Computed values

1. bare NiSi(010), in the setting Pnma, whose b is the shortest axis, surface Ni atom (bonded to 4 Si, and to Hf of the adsorbate; 0.1 Å below the adsorbate-free surface's top heavy atom) beside intact adsorbed Hf(NMe2)4, coverage 0.44 per nm²: RPBE ΔSCF on r2SCAN+rVV10 geometries (remark: its lab check passed, but had no case like this; the thin slab distorts; the surface is metastable, as it has a lower form; partly dissociated, with a bond stretched by over 18%) Ni 2p3/2 relative binding energy (substrate line set to zero) -0.63 eV
2. bare (111)-oriented nickel surface, surface Ni atom (bonded to 9 Ni, and to O of the adsorbate; level with the adsorbate-free surface's top heavy atom; one of 3 alike) beside reacted MoO2Cl2 (split into ClMoO2 (on Ni) and Cl (on Ni)), coverage 1.20 per nm²: PBEsol ΔSCF on r2SCAN+rVV10 geometries (remark: its lab check passed, but had no case like this; other products may be lower; about the mean of a spin-split line) Ni 2p3/2 relative binding energy (substrate line set to zero) -0.17 eV